Computed values

DFT (r2SCAN) gives aluminum oxyfluoride (AlOF) (P2_1/c) an electron effective mass at 7° from [101] of 0.46 m_0, an electron effective mass m_e* along the b direction of 0.47 m_0 and an electron effective mass at 6° from [10−1] of 0.48 m_0.
r2SCAN+U+rVV10 gives Tl3VCl6 (P2_1/c) an electron effective mass at 24° from [101] of 3.5 m_0, an electron effective mass m_e* along the b direction of 5.7 m_0 and an electron effective mass at 10° from [10−1] of 33 m_0.